Simulation summary

1. SrPb (P4/mmm, #123): LDA (VWN) (remark: doubtful: it includes the strain energy of another functional's geometry) mixing enthalpy (reference states: Sr and Pb, both in space group Fm-3m) -627.3 meV per atom